AlN, Ge_Al-Sc_Al, charge 0, spin 1/2, about C1 symmetry, nucleus: Ge with 4 N at 1.89 to 1.97 Å, part of the defect and with the most spin by HSE06 (remark: this charge is never the stable one; the isotropic part lacks core polarization) -> smallest-magnitude principal value of the ⁷³Ge hyperfine tensor -141 MHz, principal HFCC A(⁷³Ge), intermediate in magnitude -142 MHz, germanium-73 hyperfine interaction along the principal axis of strongest coupling -171 MHz
Ge, C_Ge-V_Ge, at the measured lattice, charge -2, spin 1, about Cs symmetry, nucleus: Ge with 4 Ge at 2.44 to 2.48 Å, 3.55 Å from the atom with the most spin, mean of 2 alike by HSE06 (remark: the isotropic part lacks core polarization) -> smallest-magnitude principal value of the ⁷³Ge hyperfine tensor -5.90 MHz, principal HFCC A(⁷³Ge), intermediate in magnitude -6.03 MHz, germanium-73 hyperfine interaction along the principal axis of strongest coupling -10.3 MHz
zinc blende SiGe, Re_Si defect, an ordered alloy, charge 0, spin 1/2, about D2d symmetry, nucleus: Ge with 4 Si at 2.40 Å, 6.05 Å from the atom with the most spin, mean of 4 alike by HSE06 (remark: the isotropic part lacks core polarization) -> smallest-magnitude principal value of the ⁷³Ge hyperfine tensor 0.56 MHz, principal HFCC A(⁷³Ge), intermediate in magnitude 0.57 MHz, germanium-73 hyperfine interaction along the principal axis of strongest coupling 1.07 MHz
α-quartz GeO2 (P3121), Al on Ge's site next to N on O's site, charge +1, spin 1/2, about C1 symmetry, nucleus: Ge with 4 O at 1.72 to 1.88 Å, 2.92 Å from the atom with the most spin by HSE06 (remark: the isotropic part lacks core polarization) -> smallest-magnitude principal value of the ⁷³Ge hyperfine tensor 4.30 MHz, principal HFCC A(⁷³Ge), intermediate in magnitude 4.81 MHz, germanium-73 hyperfine interaction along the principal axis of strongest coupling 5.29 MHz
4H-SiC (P63mc), Be on Si's site next to Ge on Si's site, 4H polytype, charge -1, spin 1/2, on the hexagonal site of Si and the hexagonal site of Si, about C1 symmetry, nucleus: Ge with 4 C at 1.94 to 1.98 Å, part of the defect, 4.84 Å from the atom with the most spin by HSE06 (remark: the isotropic part lacks core polarization) -> smallest-magnitude principal value of the ⁷³Ge hyperfine tensor -0.23 MHz, principal HFCC A(⁷³Ge), intermediate in magnitude 4.00 MHz, germanium-73 hyperfine interaction along the principal axis of strongest coupling 4.16 MHz
α-quartz SiO2 (P3_221), Ga_Si-Ge_Si, charge 0, spin 1/2, about C1 symmetry, nucleus: Ge with 4 O at 1.71 to 1.81 Å, part of the defect, 1.81 Å from the atom with the most spin by HSE06 (remark: HSE06, which gave the structure, may spread the hole too far; the isotropic part lacks core polarization) -> smallest-magnitude principal value of the ⁷³Ge hyperfine tensor 16.6 MHz, principal HFCC A(⁷³Ge), intermediate in magnitude 16.8 MHz, germanium-73 hyperfine interaction along the principal axis of strongest coupling 18.0 MHz